DFT results

Ba₄NiO₆ in R3̄c, #167, Niᵢ (q = 0) center, 44-atom cell | DFT-PBEsol | net spin magnetic moment per cell 4 μB | largest atomic spin magnetic moment 1.075 μB
BaIrO3 in C2/c, K substituting for Ba (10-fold site), 1 in 6 | MACE-MPA-0 (machine-learned potential) | substitution energy E_sub 2.64 eV
PbSn2SSe2 in I4/mmm, (110) surface, 14.8 Å film | vdW-DF3-opt1 (remark: doubtful: it includes the strain energy of another functional's geometry) | E_surf 0.39 J/m²
CaBi₂S₄, free-standing 2D crystal | r²SCAN+D3(BJ)-ATM | VBM depth below vacuum 6.74 eV
Ca₃W₂N₆, (101) slab, about 8 Å thick (on the ordered crystal's own axes) | HISS | calculated direct gap E_g,dir 2.087 eV
Sr6PdNi in P-31c, neutral Ni-on-Pd antisite, 32-atom cell, from the pure elements | MACE-MPA-0 (machine-learned potential) | formation energy E_f 1.41 eV
NaLa₂NbO₆ in R3, #146, Nb_La (q = 0) center (site 2 of 2), 30-atom cell | DFT-HSE06 | calculated widest DOS gap near the Fermi level E_F 2.562 eV | calculated occupied-unoccupied gap 1.839 eV
MnCo₂Ge in Fm3̄m, #225, Pd_Ge center, 1 in 8 | DFT-PBEsol | average DOS within approximately ±0.4 eV of the Fermi level 0.574 states/eV per atom | spin polarization P close to the Fermi level 43.67 % | net spin magnetic moment per cell 36.69 μB | largest atomic spin magnetic moment 2.952 μB
MnFe₂PdNi₂(110) surface in P4mm, #99, 5.5 Å film | DFT-r2SCAN | vacuum work function 4.49 eV
WMoS3Se, In substituting for W in a sheet, 1 in 6 | DFT-HSE06 (remark: doubtful) | VBM depth below vacuum 6.11 eV
Li₂MgZrSeS₃ in Pm, #6 | DFT-HSE06 | CBM effective mass 0.42 mₑ
Y₂Ir₃Si₅ in C2/c, #15, Al_Si center (site 1 of 3), 1 in 20 | optB88-vdW | average DOS within approximately ±0.4 eV of the Fermi level 0.373 states/eV per atom
YSc5C2 in C2/m | r²SCAN+SOC | formation energy per atom -0.39 eV per atom
PtZn₄Ag₄ in Cm, #8 | vdW-DF3-opt2 (remark: doubtful: the cells may differ in a second way, such as a distortion that only some of them made, so their differences needn't come from the stated change) | average DOS within approximately ±0.4 eV of the Fermi level 0.282 states/eV per atom
SiO₂ in P1̄, #2, Mg_Si center (site 2 of 2), 1 in 12 | DFT-HSE06 (remark: doubtful: it includes the strain energy of another functional's geometry) | substitution energy E_sub 7.60 eV
Y₅AsSb₄ in I4/mmm, #139 | DFT (LDA) | average DOS within approximately ±0.2 eV of the Fermi level 0.136 states/eV per atom
Cd2SnGeP3As in P1 | DFT (LDA) (remark: doubtful: it includes the strain energy of another functional's geometry) | enthalpy of mixing ΔH_mix from the C2 end members Cd₂Ge₂P₃As and Cd₂Sn₂P₃As 3.458 meV atom⁻¹
TiCrAlC in P6̄m2, #187 | DFT-HSE06 | average DOS within approximately ±0.2 eV of the Fermi level 0.457 states/eV per atom
CsIBr₂(112̄0) surface in R3̄m, #166, 9.6 Å film | vdW-DF3-opt1 | VBM depth below vacuum 5.81 eV
TiTaMo3 in Fmm2, (110) surface, 10.4 Å film | DFT-r2SCAN | E_surf 2.94 J/m²
Nb5Mo4 in I4/mmm, (100) surface, 14.4 Å film | DFT-r2SCAN | vacuum work function 3.86 eV
V₄AgTe₈ in I4̄m2, #119 | DFT-HSE06 | average DOS within approximately ±0.4 eV of the Fermi level 0.238 states/eV per atom | spin polarization P close to the Fermi level -21.31 % | largest atomic spin magnetic moment 2.030 μB
kesterite-type Cu₂ZnSiS₄ | DFT-HSE06 | calculated electronic band gap 2.98 eV [measured: Cu2ZnSiS4 (wurtz-stannite, Pmn21): band gap = 2.97 eV (300 K, indirect)]
RhCuSe₄ in P2/m, #10 | DFT-PBEsol | volume 19.4 Å³/atom